Calculated properties

hydroxylated monoclinic HfO2(-111), with 2.3 terminal OH and 2.3 bridging OH per nm², surface O atom (bonded to H and Hf, and to Zn of the adsorbate; 0.1 Å above the adsorbate-free surface's top heavy atom) beside the adsorbed product of the step O-H* + ZnEt2 → O-ZnEt* + C2H6, coverage 0.76 per nm² by r2SCAN on r2SCAN+rVV10 geometries (remark: the product may have lower forms) -> Bader charge of O (ground state) -1.28 e, Bader charge of O (with the core hole, counting its charge) -0.79 e
quartz (silica) (P3_221, #154), O-site N paired with Si-site As (N_O–As_Si), net charge 0 e by DFT-r2SCAN -> Bader charge of O (one atom 3.9 Å from the defect's centre) -1.61 e
O(2×1)/Mo(110) with threefold-hollow adsorption at θ_O = 0.5, O atom (in OH; bonded to H, and to 3 Mo of the surface; one of 2 alike) of reacted H2O2 (split into 2 × OH (on Mo)), adsorbate coverage of 0.89 per nm² by r2SCAN on r2SCAN+rVV10 geometries (remark: other products may be lower) -> Bader charge of O (ground state) -1.27 e, Bader charge of O (with the core hole, counting its charge) -0.89 e, adsorbate's gain of Bader electrons with the core hole (which overstates the charge transfer) 0.45
α-alumina, O self-interstitial paired with an O self-interstitial (O_i–O_i), net charge -2 e by DFT-r2SCAN -> Bader charge of O (mean over 2 atoms 1.3 Å from the defect's centre) -1.65 e, Bader charge of O (one atom 1.5 Å from the defect's centre) -0.92 e, Bader charge of Al (one atom 1.5 Å from the defect's centre) 2.51 e, Bader charge of Al (mean over 2 atoms 1.9 Å from the defect's centre) 2.50 e, Bader charge of Al (one atom 2.0 Å from the defect's centre) 2.50 e, Bader charge of O (one atom 2.6 Å from the defect's centre) -1.66 e
monoclinic ZrO2 (P21/c), Pb on Zr's site, charge 0 by DFT-r2SCAN -> Bader charge of O (mean over 2 atoms 2.1 Å from the defect's centre) -1.23 e, Bader charge of O (mean over 3 atoms 2.2 Å from the defect's centre) -1.27 e, Bader charge of O (one atom 2.3 Å from the defect's centre) -1.31 e, Bader charge of O (one atom 2.4 Å from the defect's centre) -1.32 e, Bader charge of Zr (one atom 3.4 Å from the defect's centre) 2.66 e, Bader charge of Zr (mean over 5 atoms 3.5 Å from the defect's centre) 2.66 e
HZO (Pc, #7), H in an interstitial position paired with Hf-site Ga (H_i–Ga_Hf), ferroelectric orthorhombic phase with alternating (001) planes of Hf and Zr, q = 0 by DFT-r2SCAN -> Bader charge of O (one atom 1.2 Å from the defect's centre) -1.35 e, Bader charge of O (mean over 2 atoms 2.1 Å from the defect's centre) -1.32 e, Bader charge of O (mean over 2 atoms 2.5 Å from the defect's centre) -1.33 e, Bader charge of O (one atom 2.6 Å from the defect's centre) -1.32 e, Bader charge of O (mean over 3 atoms 3.0 Å from the defect's centre) -1.33 e, Bader charge of Hf (one atom 3.2 Å from the defect's centre) 2.65 e
cassiterite (tin dioxide), Sn-site Ni (Ni_Sn), charge 0, atom: O with 1 Ni at 1.93 Å and 2 Sn at 2.08 to 2.09 Å, 1.9 Å from the defect by DFT-r2SCAN -> Bader charge of O (ground state) -1.12 e, change in the Bader charge of O (from the perfect crystal) 0.17 e
pristine am-InGaZnO4 surface, O atom (bonded to Ru, and to Ga of the surface) of intact adsorbed RuO4, adsorbate coverage of 0.86 per nm² by r2SCAN on r2SCAN+rVV10 geometries (remark: one small patch, and a learned potential made the glass; less sure, as electrons probably drifted into a level that the hole pulls down) -> Bader charge of O (with the core hole, counting its charge) -0.55 e, adsorbate's gain of Bader electrons with the core hole (which overstates the charge transfer) 0.63